Formula  Symmetry  Functional  Bulk modulus K [GPa]
BaLaCuGaO5  Cc, no. 9  r²SCAN  109
WReIrB6  Cm  r²SCAN  314
Na2Au  I4/mcm, no. 140  r²SCAN+rVV10  28
TiSiS  P4/nmm  r²SCAN  137
Tl3SbSe3  P213, no. 198  r²SCAN+rVV10  25
EuRe4B4  P42/n, no. 86  r²SCAN  257
TiAsTe  Immm, no. 71  GGA-PBE  81
Ta3Mn3SiB2  P-62m, no. 189  r²SCAN  284
Cs3W5S10F3  P-1  r²SCAN+rVV10  37
Na3VO4  Pmn21  r²SCAN  50
GdRhSnH2  P63/mmc, no. 194  r²SCAN  103
Eu3CuBe2Ge3  P-6m2, no. 187  r²SCAN  65